{"formula": "Ba3NiRu2Ir3As6", "sg": "F222", "xc": "BEEF-vdW", "remark": "doubtful: it includes the strain energy of another functional's geometry", "formation enthalpy [eV/atom]": -0.6}
{"formula": "tetragonal CoPt (101) surface", "sg": "P4/nmm, no. 129", "case": "10.0 Å film", "xc": "HSE12s", "remark": "doubtful: it includes the strain energy of another functional's geometry", "surface energy γ [J m-2]": 0.9}